First-principles data

According to rVV10, ZrPt3S3Se5 [Pm] (remark: without LO-TO splitting) has a highest optical phonon frequency at Γ of 346 cm⁻¹.
According to optB86b-vdW, tetragonal Cd3SnZn2 [P4/mmm] has a calculated energy gap of 0.00 eV.
According to SevenNet-l3i5 (machine-learned potential), tetragonal AgZn2Zr3 [P4/mmm] has a mean atomic volume of 19.3 Å³ per atom.
According to HSE06, orthorhombic PdSiTi [Pnma] has a mean atomic volume of 14.5 Å³ per atom.
At the r2SCAN level, Ag2PtCuAl2 [C2] (remark: doubtful: the cells may differ in a second way, such as a distortion that only some of them made, so their differences needn't come from the stated change) shows a mean atomic volume of 15.4 Å³ per atom.
According to LDA, trigonal HgPb2S4Zn [P3m1] has a mean atomic volume of 26.4 Å³ per atom.
According to r2SCAN+D3(BJ), orthorhombic Al3AsInPSb2 [Amm2] (remark: without LO-TO splitting) has a highest optical phonon frequency at Γ of 389 cm⁻¹.
At the PBEsol level, cubic AgGaY2 [Fm-3m] shows an electronic mean free path at T = 300 K of 4.693 nm.